Relaxed structures from a DFT study of Zr on Si's site at the 90° Shockley partial in Si (Fd-3m)

They can include metastable forms and reference structures, such as a clean host or a free molecule. Learned potentials proposed many of the starting structures, and made any amorphous part.

The defect in the dipole's cell (Si575Zr, charge -2), relaxed in r2SCAN:
576
Lattice="18.8602 -18.9094 0.0129 21.0645 18.9094 -0.0214 0 0 15.3992" pbc="T T T"
Si 19.645 -16.154 0.022
Si 21.831 -15.355 0.022
Si 15.078 -12.995 0.015
Si 21.736 -12.999 0.016
Si 17.296 -12.202 0.018
Si 23.918 -12.174 0.013
Si 10.547 -9.883 0.015
Si 17.262 -9.837 0.014
Si 23.884 -9.837 0.009
Si 19.485 -9.053 0.013
Si 19.512 -6.693 0.013
Si 28.297 -6.02 0.018
Si 8.256 -5.893 0.011
Si 15.065 -5.897 0.007
Si 21.736 -5.904 0.011
Si 28.314 -3.713 0.033
Si 34.782 -3.598 0.006
Si 8.183 -3.518 0.001
Si 15.163 -3.53 0.006
Si 21.838 -3.546 0.011
Si 3.679 -2.763 0.023
Si 17.435 -2.754 0.007
Si 24.063 -2.756 0.006
Si 30.428 -2.77 0.045
Si 17.731 -0.403 0.015
Si 24.374 -0.409 0.006
Si 36.666 -0.397 -0.003
Si 1.096 0.394 0.036
Si 19.97 0.397 0.002
Si 34.431 0.374 0.004
Si 27.033 2.614 0.001
Si 20.263 2.747 0.01
Si 34.024 2.725 0.017
Si 7.344 2.79 0.004
Si 13.745 2.897 0.019
Si 29.377 3.341 0.046
Si 22.518 3.532 0.013
Si 36.233 3.549 0.002
Si 15.953 3.614 0.009
Si 29.372 5.758 0.01
Si 22.623 5.892 0.007
Si 16.013 5.951 0.009
Si 31.61 6.623 0.001
Si 18.226 6.716 0.004
Si 24.873 6.657 0.012
Si 24.895 9.026 0.005
Si 18.243 9.063 0.005
Si 27.132 9.809 0.013
Si 13.836 9.861 0.02
Si 20.454 9.85 0
Si 13.798 12.204 0.043
Si 20.416 12.207 -0.002
Si 27.102 12.188 0.002
Si 15.999 12.973 -0.003
Si 22.628 12.99 -0.003
Si 22.535 15.349 -0.003
Si 18.087 16.149 -0.001
Si 3.358 -0.402 0.085
Si 7.632 0.425 0.074
Si 13.344 0.615 0.266
Si 11.133 0.618 1.26
Si 11.716 -3.429 1.809
Si 10.58 2.871 1.763
Si 16.332 -16.143 1.945
Si 18.53 -15.347 1.948
Si 18.425 -12.991 1.942
Si 25.027 -12.959 1.925
Si 13.919 -12.236 1.94
Si 20.629 -12.204 1.939
Si 13.903 -9.852 1.931
Si 20.59 -9.85 1.936
Si 27.186 -9.813 1.907
Si 9.43 -9.057 1.942
Si 16.138 -9.054 1.941
Si 22.794 -9.056 1.937
Si 29.408 -9.091 1.931
Si 29.388 -6.773 1.938
Si 16.166 -6.681 1.944
Si 22.811 -6.711 1.936
Si 9.432 -6.65 1.931
Si 18.409 -5.903 1.941
Si 25.019 -5.94 1.926
Si 11.682 -5.83 1.871
Si 25.091 -3.6 1.927
Si 18.511 -3.54 1.945
Si 20.758 -2.751 1.937
Si 27.287 -2.843 1.931
Si 33.734 -2.806 1.946
Si 14.051 -2.702 1.911
Si 27.779 -0.547 1.89
Si 33.356 -0.498 1.896
Si 21.003 -0.396 1.942
Si 23.256 0.384 1.907
Si 37.725 0.407 1.92
Si 23.623 2.727 1.93
Si 4.081 2.758 1.938
Si 16.966 2.76 1.938
Si 32.778 3.43 1.93
Si 19.194 3.547 1.936
Si 25.932 3.456 1.924
Si 6.231 3.607 1.908
Si 12.713 3.734 1.923
Si 25.996 5.836 1.927
Si 32.757 5.822 1.924
Si 19.298 5.903 1.93
Si 12.735 6.042 1.93
Si 28.266 6.585 1.945
Si 21.525 6.693 1.929
Si 8.345 6.773 1.864
Si 14.946 6.756 1.932
Si 28.272 8.994 1.931
Si 14.944 9.088 1.936
Si 21.554 9.053 1.926
Si 23.782 9.836 1.926
Si 17.147 9.86 1.927
Si 17.106 12.204 1.924
Si 23.753 12.202 1.925
Si 19.302 12.996 1.923
Si 25.978 12.999 1.925
Si 19.205 15.348 1.918
Si 21.395 16.143 1.919
Si 21.091 18.504 1.927
Si 31.542 -5.896 1.972
Si 4.833 -3.542 1.951
Si 31.525 -3.523 2.006
Si 7.056 -2.711 1.959
Si 14.524 -0.373 2.011
Si 4.486 0.411 2.006
Si 16.739 0.404 1.964
Si 30.544 2.495 1.956
Si 6.797 -0.343 2.111
Zr 30.605 -0.293 2.11
Si 11.232 -0.343 3.466
Si 26.569 0.286 3.734
Si 9.471 3.687 3.699
Si 26.088 -9.065 3.841
Si 12.774 -9.038 3.848
Si 12.787 -6.638 3.827
Si 28.308 -3.717 3.84
Si 10.655 -2.651 3.756
Si 24.318 -0.415 3.818
Si 34.437 0.377 3.771
Si 34.028 2.726 3.835
Si 13.686 2.785 3.829
Si 22.524 3.535 3.848
Si 36.238 3.548 3.847
Si 22.63 5.898 3.849
Si 9.453 6.012 3.766
Si 31.611 6.618 3.848
Si 24.882 6.669 3.841
Si 18.233 9.045 3.847
Si 24.911 9.046 3.846
Si 27.153 9.841 3.844
Si 20.408 12.195 3.846
Si 27.145 12.237 3.843
Si 22.618 12.981 3.847
Si 22.518 15.339 3.844
Si 18.109 16.153 3.846
Si 19.654 -16.147 3.874
Si 21.838 -15.344 3.875
Si 15.083 -12.999 3.863
Si 21.738 -12.993 3.866
Si 17.301 -12.206 3.867
Si 23.929 -12.194 3.86
Si 10.546 -9.886 3.863
Si 23.89 -9.851 3.858
Si 17.266 -9.843 3.863
Si 19.488 -9.057 3.862
Si 19.515 -6.698 3.861
Si 26.085 -6.738 3.852
Si 28.3 -6.024 3.858
Si 15.048 -5.872 3.867
Si 21.736 -5.906 3.86
Si 8.319 -5.813 3.864
Si 21.838 -3.55 3.859
Si 34.807 -3.595 3.869
Si 15.12 -3.494 3.874
Si 8.308 -3.396 3.856
Si 3.655 -2.771 3.866
Si 24.062 -2.767 3.851
Si 17.411 -2.741 3.872
Si 3.34 -0.409 3.874
Si 17.698 -0.389 3.934
Si 36.682 -0.394 3.85
Si 1.109 0.402 3.855
Si 13.428 0.427 3.904
Si 19.959 0.399 3.891
Si 27.032 2.624 3.854
Si 20.269 2.749 3.861
Si 7.299 2.892 3.86
Si 29.397 3.304 3.884
Si 15.901 3.56 3.857
Si 29.378 5.737 3.881
Si 15.991 5.914 3.853
Si 18.208 6.694 3.852
Si 11.646 6.777 3.853
Si 11.639 9.096 3.858
Si 20.444 9.838 3.85
Si 13.841 9.868 3.853
Si 13.809 12.207 3.858
Si 16.01 12.976 3.855
Si 30.413 -2.753 3.982
Si 7.708 0.601 4.127
Si 29.743 -0.484 4.598
Si 9.91 0.608 5.129
Si 27.601 -0.616 5.611
Si 10.449 2.853 5.631
Si 11.705 -3.438 5.742
Si 33.457 -0.411 5.717
Si 8.359 6.753 5.716
Si 16.322 -16.148 5.8
Si 18.525 -15.353 5.802
Si 18.423 -12.995 5.795
Si 25.027 -12.944 5.799
Si 13.944 -12.208 5.785
Si 20.629 -12.206 5.793
Si 20.588 -9.852 5.79
Si 13.915 -9.833 5.773
Si 27.195 -9.823 5.76
Si 9.427 -9.059 5.785
Si 22.793 -9.061 5.783
Si 29.4 -9.056 5.791
Si 16.148 -9.048 5.785
Si 9.429 -6.656 5.786
Si 16.176 -6.681 5.782
Si 22.808 -6.716 5.786
Si 29.393 -6.733 5.797
Si 31.586 -5.951 5.805
Si 18.418 -5.904 5.785
Si 25.015 -5.948 5.779
Si 11.675 -5.837 5.765
Si 4.817 -3.56 5.782
Si 25.074 -3.616 5.782
Si 31.564 -3.618 5.828
Si 18.524 -3.544 5.785
Si 27.283 -2.91 5.77
Si 20.772 -2.751 5.784
Si 33.71 -2.776 5.774
Si 7.025 -2.714 5.773
Si 14.011 -2.695 5.822
Si 21.056 -0.4 5.79
Si 4.323 0.404 5.828
Si 23.299 0.392 5.76
Si 37.77 0.409 5.763
Si 23.614 2.74 5.773
Si 4.085 2.77 5.787
Si 16.951 2.756 5.788
Si 19.188 3.542 5.782
Si 25.903 3.488 5.75
Si 32.872 3.502 5.784
Si 6.24 3.63 5.804
Si 12.661 3.587 5.756
Si 12.705 5.933 5.762
Si 19.294 5.901 5.778
Si 25.984 5.861 5.766
Si 32.789 5.874 5.772
Si 28.244 6.627 5.769
Si 14.913 6.715 5.772
Si 21.525 6.685 5.775
Si 21.553 9.046 5.774
Si 28.261 9.02 5.77
Si 14.928 9.06 5.772
Si 17.141 9.827 5.772
Si 23.782 9.826 5.771
Si 17.112 12.168 5.766
Si 23.747 12.191 5.769
Si 19.303 12.988 5.771
Si 25.97 12.984 5.767
Si 19.217 15.344 5.768
Si 21.408 16.143 5.774
Si 21.15 18.512 5.779
Si 6.53 -0.378 5.886
Si 16.575 0.413 5.858
Si 30.65 2.659 5.859
Si 14.257 -0.332 5.953
Si 31.258 0.351 6.129
Si 9.813 -0.374 7.314
Si 10.403 -2.684 7.599
Si 26.686 0.333 7.589
Si 34.511 0.361 7.644
Si 9.467 3.677 7.59
Si 9.444 6.001 7.642
Si 19.656 -16.149 7.728
Si 21.84 -15.347 7.726
Si 15.076 -12.999 7.717
Si 21.745 -12.99 7.718
Si 17.296 -12.203 7.72
Si 23.928 -12.159 7.715
Si 10.547 -9.874 7.714
Si 17.262 -9.838 7.715
Si 23.9 -9.817 7.711
Si 12.782 -9.056 7.698
Si 19.486 -9.051 7.714
Si 26.107 -9.033 7.687
Si 12.81 -6.67 7.677
Si 19.514 -6.691 7.715
Si 26.125 -6.694 7.702
Si 8.255 -5.891 7.709
Si 15.065 -5.896 7.708
Si 21.74 -5.901 7.712
Si 28.338 -5.926 7.721
Si 28.385 -3.581 7.725
Si 34.806 -3.622 7.679
Si 8.181 -3.517 7.701
Si 15.164 -3.529 7.708
Si 21.844 -3.541 7.714
Si 3.681 -2.766 7.725
Si 17.436 -2.751 7.71
Si 24.076 -2.754 7.706
Si 17.74 -0.4 7.719
Si 24.395 -0.405 7.661
Si 36.73 -0.406 7.682
Si 19.985 0.397 7.705
Si 20.267 2.748 7.707
Si 27.017 2.686 7.668
Si 34.024 2.702 7.716
Si 7.344 2.789 7.705
Si 13.745 2.896 7.718
Si 29.335 3.43 7.705
Si 22.524 3.531 7.704
Si 36.233 3.546 7.711
Si 15.951 3.619 7.707
Si 29.358 5.821 7.697
Si 22.623 5.892 7.702
Si 16.011 5.958 7.703
Si 31.609 6.634 7.694
Si 11.647 6.745 7.681
Si 18.226 6.717 7.704
Si 24.873 6.656 7.698
Si 24.894 9.026 7.698
Si 11.642 9.068 7.686
Si 18.243 9.063 7.703
Si 13.846 9.839 7.701
Si 20.455 9.848 7.7
Si 27.13 9.811 7.699
Si 13.819 12.171 7.713
Si 20.417 12.203 7.699
Si 27.1 12.189 7.696
Si 16.015 12.952 7.684
Si 22.629 12.987 7.698
Si 22.536 15.346 7.7
Si 18.106 16.138 7.689
Si 30.604 -2.843 7.811
Si 3.371 -0.402 7.797
Si 1.119 0.399 7.758
Si 7.63 0.425 7.776
Si 13.343 0.615 7.966
Si 31.181 -0.605 8.283
Si 11.132 0.618 8.959
Si 33.331 -0.601 9.412
Si 11.715 -3.426 9.508
Si 10.58 2.87 9.462
Si 16.333 -16.148 9.647
Si 18.532 -15.347 9.65
Si 18.428 -12.989 9.642
Si 25.028 -12.96 9.626
Si 13.897 -12.259 9.638
Si 20.633 -12.197 9.64
Si 13.892 -9.866 9.631
Si 20.599 -9.84 9.636
Si 27.185 -9.818 9.607
Si 16.13 -9.063 9.641
Si 29.402 -9.092 9.623
Si 9.428 -9.049 9.64
Si 22.805 -9.038 9.636
Si 29.393 -6.774 9.63
Si 16.163 -6.686 9.644
Si 22.832 -6.687 9.634
Si 9.431 -6.644 9.63
Si 18.408 -5.904 9.641
Si 25.046 -5.901 9.626
Si 11.682 -5.826 9.57
Si 18.514 -3.54 9.646
Si 25.14 -3.548 9.632
Si 33.75 -2.894 9.625
Si 14.051 -2.699 9.611
Si 20.765 -2.748 9.638
Si 21.046 -0.397 9.635
Si 27.579 -0.413 9.599
Si 23.323 0.384 9.613
Si 37.718 0.4 9.632
Si 23.627 2.734 9.627
Si 4.084 2.757 9.64
Si 16.968 2.766 9.636
Si 32.735 3.379 9.625
Si 19.2 3.548 9.635
Si 25.923 3.475 9.628
Si 6.233 3.607 9.61
Si 12.714 3.732 9.621
Si 32.722 5.794 9.618
Si 19.299 5.905 9.63
Si 25.991 5.854 9.622
Si 12.737 6.039 9.627
Si 28.25 6.625 9.64
Si 21.528 6.69 9.629
Si 8.344 6.769 9.564
Si 14.947 6.756 9.63
Si 28.263 9.021 9.628
Si 14.945 9.087 9.635
Si 21.554 9.051 9.628
Si 23.784 9.83 9.626
Si 17.149 9.857 9.628
Si 17.107 12.2 9.627
Si 23.753 12.197 9.626
Si 19.303 12.991 9.624
Si 25.978 12.994 9.626
Si 19.202 15.341 9.621
Si 21.392 16.139 9.622
Si 21.089 18.5 9.636
Si 31.594 -6.029 9.682
Si 31.589 -3.719 9.722
Si 4.833 -3.547 9.653
Si 27.358 -2.775 9.653
Si 7.055 -2.713 9.66
Si 14.527 -0.371 9.71
Si 4.491 0.41 9.717
Si 16.743 0.409 9.663
Si 30.38 2.659 9.684
Si 6.8 -0.344 9.816
Si 29.797 0.36 9.819
Si 11.233 -0.342 11.165
Si 34.265 0.332 11.431
Si 9.472 3.683 11.398
Si 26.088 -9.062 11.539
Si 12.773 -9.035 11.547
Si 12.788 -6.635 11.526
Si 28.301 -6.02 11.547
Si 10.655 -2.65 11.456
Si 36.575 -0.409 11.506
Si 33.988 2.701 11.53
Si 13.687 2.787 11.528
Si 36.212 3.526 11.537
Si 9.452 6.007 11.464
Si 11.645 6.772 11.548
Si 24.911 9.041 11.549
Si 27.144 12.237 11.548
Si 22.616 12.978 11.549
Si 22.514 15.336 11.547
Si 18.097 16.149 11.547
Si 19.654 -16.15 11.574
Si 21.838 -15.345 11.574
Si 15.067 -13.016 11.559
Si 21.738 -12.993 11.565
Si 17.289 -12.215 11.563
Si 23.928 -12.193 11.559
Si 10.546 -9.879 11.56
Si 17.262 -9.85 11.56
Si 23.89 -9.849 11.557
Si 19.486 -9.058 11.56
Si 19.519 -6.697 11.559
Si 26.089 -6.733 11.551
Si 15.048 -5.87 11.566
Si 21.742 -5.898 11.558
Si 8.319 -5.813 11.565
Si 28.34 -3.709 11.561
Si 34.8 -3.602 11.588
Si 15.121 -3.492 11.572
Si 21.852 -3.541 11.557
Si 8.308 -3.397 11.557
Si 30.49 -2.868 11.619
Si 3.652 -2.775 11.568
Si 17.412 -2.739 11.569
Si 24.08 -2.744 11.555
Si 3.333 -0.413 11.58
Si 17.711 -0.387 11.626
Si 24.354 -0.392 11.565
Si 26.612 0.334 11.6
Si 1.097 0.398 11.565
Si 13.429 0.428 11.602
Si 19.981 0.397 11.583
Si 20.276 2.749 11.56
Si 26.992 2.677 11.586
Si 7.3 2.889 11.56
Si 29.318 3.43 11.635
Si 22.533 3.532 11.556
Si 15.903 3.565 11.557
Si 29.353 5.819 11.59
Si 15.99 5.92 11.557
Si 22.632 5.896 11.552
Si 31.608 6.628 11.55
Si 18.209 6.695 11.554
Si 24.885 6.663 11.552
Si 18.231 9.047 11.552
Si 11.638 9.09 11.551
Si 13.85 9.834 11.573
Si 20.443 9.838 11.553
Si 27.152 9.842 11.554
Si 13.823 12.158 11.598
Si 20.405 12.195 11.552
Si 16.008 12.966 11.564
Si 7.712 0.599 11.829
Si 29.942 -0.609 11.918
Si 9.913 0.609 12.831
Si 10.45 2.854 13.331
Si 11.706 -3.438 13.441
Si 27.877 -0.605 13.428
Si 37.679 0.392 13.443
Si 8.357 6.748 13.413
Si 16.306 -16.154 13.489
Si 18.513 -15.359 13.495
Si 18.417 -12.999 13.491
Si 25.024 -12.948 13.497
Si 13.941 -12.21 13.483
Si 20.624 -12.207 13.49
Si 20.588 -9.85 13.487
Si 13.914 -9.835 13.47
Si 27.191 -9.83 13.456
Si 9.428 -9.06 13.489
Si 22.794 -9.055 13.48
Si 29.399 -9.069 13.482
Si 16.148 -9.049 13.483
Si 29.385 -6.751 13.487
Si 9.43 -6.657 13.486
Si 16.176 -6.681 13.479
Si 22.816 -6.705 13.483
Si 31.575 -5.958 13.525
Si 18.419 -5.904 13.482
Si 25.024 -5.924 13.475
Si 11.676 -5.836 13.464
Si 4.817 -3.561 13.483
Si 25.104 -3.581 13.48
Si 18.525 -3.544 13.48
Si 27.324 -2.883 13.487
Si 33.678 -2.785 13.494
Si 7.025 -2.716 13.473
Si 14.012 -2.695 13.521
Si 20.773 -2.75 13.481
Si 21.059 -0.4 13.495
Si 33.406 -0.427 13.467
Si 4.325 0.403 13.525
Si 16.579 0.413 13.55
Si 23.299 0.391 13.492
Si 23.614 2.738 13.49
Si 30.633 2.679 13.51
Si 4.084 2.768 13.486
Si 16.953 2.757 13.486
Si 19.191 3.541 13.481
Si 25.9 3.487 13.509
Si 32.859 3.504 13.48
Si 6.239 3.627 13.502
Si 12.662 3.589 13.456
Si 12.705 5.935 13.462
Si 19.295 5.901 13.478
Si 25.983 5.859 13.488
Si 32.786 5.875 13.473
Si 28.24 6.633 13.508
Si 14.914 6.712 13.484
Si 21.527 6.684 13.477
Si 21.553 9.045 13.475
Si 28.26 9.024 13.485
Si 14.928 9.056 13.498
Si 17.137 9.832 13.479
Si 23.782 9.822 13.475
Si 17.104 12.176 13.481
Si 23.748 12.189 13.471
Si 19.295 12.994 13.476
Si 25.97 12.982 13.471
Si 19.204 15.352 13.476
Si 21.396 16.144 13.474
Si 21.091 18.507 13.465
Si 31.531 -3.628 13.556
Si 6.532 -0.379 13.585
Si 14.259 -0.332 13.649
Si 31.215 0.379 13.55
Si 9.815 -0.375 15.014
Si 29.729 -0.525 15.096
Si 10.405 -2.685 15.299
Si 26.668 0.251 15.349
Si 9.467 3.679 15.289
Si 9.443 6.003 15.342
Si 12.782 -9.059 15.398
Si 26.086 -9.063 15.382
Si 12.81 -6.673 15.375
Si 26.085 -6.736 15.397
Si 11.647 6.749 15.381
Si 11.639 9.072 15.387
